Calculated properties

formula; functional; remark; result
I4/mmm WSi₂ (101) on a P3̄m1 BaMg₂Sb₂ (0001) substrate; r2SCAN+rVV10 with HSE06 band edges; this method failed a lab check: a barrier's change between two metals on one substrate; "n-type Schottky barrier height 0.34 eV; p-type Schottky barrier height 0.83 eV"
P-6m2 TaN(10-10) on I4/mmm Ca4P2O(001); r2SCAN+rVV10 with HSE06 band edges; this method failed a lab check: a barrier's change between two metals on one substrate; "n-type Schottky barrier height 0.89 eV; p-type Schottky barrier height 1.15 eV"
Cmcm BaPd (010) on a F4̄3m InSb (110) substrate; r2SCAN+rVV10 with HSE06 band edges; this method failed a lab check: a barrier's change between two metals on one substrate; "n-type Schottky barrier height -0.24 eV; p-type Schottky barrier height 0.33 eV"
Ni(111) on SrMoO4(001) (scheelite structure); r2SCAN+rVV10; this method failed a lab check: a work of adhesion's change between two substrates; "work of separation (WoS) 0.80 J/m²; adhesion energy W_ad (capped at twice the metal's surface energy) 0.80 J/m²; equilibrium contact angle 132 °"